Calculated properties

Q: What does r²SCAN give for an In atom (bonded to 6 O; to 5 O without the defect; 2.42 Å from the defect) at interstitial H (charge -1; as a hydroxyl; nearest metals In at 2.4 Å, In at 2.5 Å, In at 2.5 Å, In at 2.9 Å and Ga at 3.2 Å) in amorphous In-Ga mixed oxide with a molar In-to-Ga ratio of 2:1 (remark: not checked against measurements; a learned potential made the glass; it may ionize in a larger cell; metals trap two of the electrons, and in HSE06 such forms are almost never as stable as charge +1; includes a lasting rearrangement of the glass; without the cell's charged background, about 0.2 eV higher per unit of positive charge; with the core hole its sign may differ)?
A: The initial-state In 1s binding-energy shift (relative to its element's mean in the defect-free film) is -0.35 eV and the initial-state In 1s binding-energy shift (relative to the same atom without the defect) is -0.25 eV.

Task: estimate the r²SCAN result for an In atom (bonded to 5 O; 3.47 Å from the defect) at two interstitial H from a split H2 (charge 0; as one H on metal and a hydroxyl; the metals nearest to either H are Zn at 1.6 Å, Zn at 1.7 Å, In at 2.6 Å, Zn at 2.6 Å and In at 2.6 Å) in amorphous In-Zn mixed oxide with a molar In-to-Zn ratio of 2:1 (remark: not checked against measurements; a learned potential made the glass; with the core hole its sign may differ).
Answer: initial-state In 1s binding-energy shift (relative to its element's mean in the defect-free film) 0.02 eV and initial-state In 1s binding-energy shift (relative to the same atom without the defect) -0.01 eV

Task: estimate the r²SCAN result for an In atom (bonded to 5 O; 3.79 Å from the defect) at an O vacancy (charge +2; the missing O was bonded to 2 In and 1 Ga; nearest metals Ga at 2.1 Å, In at 2.4 Å, In at 2.4 Å, In at 3.5 Å and Ga at 3.7 Å) in amorphous indium gallium zinc oxide with an atomic ratio of In:Ga:Zn = 3:2:1 (remark: not checked against measurements; a learned potential made the glass; without the cell's charged background, about 0.2 eV higher per unit of positive charge; with the core hole its sign may differ).
Answer: initial-state In 1s binding-energy shift (relative to its element's mean in the defect-free film) 0.23 eV and initial-state In 1s binding-energy shift (relative to the same atom without the defect) 0.18 eV

Task: estimate the r²SCAN result for an In atom (with a share of the trapped electrons; neighbours O at 2.12, 2.15, 2.19 and 2.23 Å; nearest metal In at 2.91 Å; 5.06 Å from the defect) at an O vacancy holding one H (charge -1; as H on metal; the missing O was bonded to 3 In and 1 Ga; nearest metals In at 1.9 Å, In at 2.0 Å, Ga at 2.1 Å, In at 2.7 Å and Ga at 3.7 Å) in amorphous In-Ga mixed oxide with a molar In-to-Ga ratio of 3:1 (remark: not checked against measurements; a learned potential made the glass; it may ionize in a larger cell; metals trap two of the electrons, and in HSE06 such forms are almost never as stable as charge +1; without the cell's charged background, about 0.2 eV higher per unit of positive charge; with the core hole its sign may differ).
Answer: initial-state In 1s binding-energy shift (relative to its element's mean in the defect-free film) 0.29 eV and initial-state In 1s binding-energy shift (relative to the same atom without the defect) 0.22 eV

Q: What does r²SCAN give for an In atom (bonded to 5 O; to 6 O without the defect; 3.35 Å from the defect) at an O vacancy holding two H (charge +2; as one H on metal and a hydroxyl; the missing O was bonded to 1 In and 3 Zn; nearest metals In at 1.9 Å, Zn at 2.2 Å, Zn at 2.2 Å, Zn at 2.3 Å and In at 3.3 Å) in amorphous In-Zn mixed oxide with a molar In-to-Zn ratio of 1:3 (remark: not checked against measurements; a learned potential made the glass; without the cell's charged background, about 0.2 eV higher per unit of positive charge; with the core hole its sign may differ)?
A: The initial-state In 1s binding-energy shift (relative to its element's mean in the defect-free film) is 0.41 eV and the initial-state In 1s binding-energy shift (relative to the same atom without the defect) is 0.39 eV.

Task: estimate the r²SCAN result for an In atom (bonded to 6 O; 3.94 Å from the defect) at interstitial H (charge -1; as a hydroxyl; nearest metals Ga at 2.4 Å, Ga at 2.4 Å, In at 3.0 Å, In at 3.0 Å and Zn at 3.3 Å) in amorphous indium gallium zinc oxide with an atomic ratio of In:Ga:Zn = 3:1:1 (remark: not checked against measurements; a learned potential made the glass; metals trap two of the electrons, and in HSE06 such forms are almost never as stable as charge +1; includes a lasting rearrangement of the glass; without the cell's charged background, about 0.2 eV higher per unit of positive charge; with the core hole its sign may differ).
Answer: initial-state In 1s binding-energy shift (relative to its element's mean in the defect-free film) 0.32 eV and initial-state In 1s binding-energy shift (relative to the same atom without the defect) 0.15 eV